According to PBEsol, ScInB2N4 [P4/mmm] has a lowest optical phonon at the zone centre (negative if imaginary) of -731.8 cm⁻¹.
According to PBEsol, Ca3ScNSb2 [Immm] has a density of states within about 0.2 eV of the Fermi level of 0.036 states/eV per atom.
At the r2SCAN-L level, the Mo-Ru-Co compound MoRuCo [P63/mmc] (on the lattice of TaRuCo) shows a largest spin moment on one atom of 0.005 μB.
At the PBEsol level, Pb4SrTe5 (lead strontium telluride) [R-3m] (+0.8% biaxial strain in the (0001) plane) shows a hole mass (harmonic mean over directions) of 0.170 m_e, an energy relative to the unstrained cell of 0.761 meV/atom and a mean in-plane stress, positive in tension of 0.453 GPa.
According to HSE06, Hf3Zr2MnGaSb2 [Amm2] (spins ferromagnetic) has a theoretical band gap of 0.00 eV.
According to MACE-MPA-0 (machine-learned potential), Hf2ZrGeO8 [P-42m] has a volume of 11.0 Å³/atom.
At the PET-MAD-S 1.6 (machine-learned potential) level, the Mg-Sc-Nb compound Mg2Sc2Nb [I4/mmm] shows a bulk modulus of 54 GPa.
According to PBEsol, CoSnBr6 (cobalt tin bromide) [R-3] has a bulk modulus of 26 GPa.
According to PBEsol, NaCdF3 [R3c] has a density of 4.463 g/cm³, a mean distance to the nearest neighbour of 2.211 Å, a lattice constant a of 5.744 Å and a mean distance from the Cd site to its 6 nearest neighbours of 2.234 Å.
At the PBEsol level, a 2D sheet of TiCl3 (titanium chloride) (+4% uniaxial strain along a shortest lattice vector, other dimensions held) shows a work function of 5.08 eV.
At the GAM level, Zn4InPbSi2As8 [Amm2] (+2% uniaxial strain along [010]) shows a volume of 25.6 Å³/atom.
According to r2SCAN, La4N2O3 [C2/m] has a mean electron effective mass of 1.02 m_e.